Calculated properties

Task: estimate the rev-vdW-DF2 result for the reaction Ni(iPr-dad)2* → Ni(iPr-dad)* + iPr-dad* on Ni-terminated δ-Ni2Si(100) (axes b < a < c) (iPr-dad: 1,4-diisopropyl-1,4-diazabutadiene).
Answer: transition-state Ni–N bond length for the bond being broken 2.58 Å, abs(ν_imag) at the TS, rigid slab 76 cm^-1, transition-state net Bader charge of the adsorbate -0.22 e and zero-point energy correction to the forward activation energy 0.02 eV

Task: estimate the rev-vdW-DF2 result for the reaction Ni(iPr-amd)* + H* → Ni* + HiPr-amd* on Al/Ni-terminated NiAl(110) (HiPr-amd: N,N'-diisopropylacetamidine, iPr-amd: N,N'-diisopropylacetamidinate) (remark: the saddle is only one stage's, and another may be higher; a much lower path may exist; DFT didn't follow the whole path).
Answer: transition-state Ni–N bond length for the bond being broken 1.99 Å, N-H separation at the saddle point for the nascent bond 1.67 Å, abs(ν_imag) at the TS, rigid slab 275 cm^-1, transition-state net Bader charge of the adsorbate -0.87 e and zero-point energy correction to the forward activation energy -0.09 eV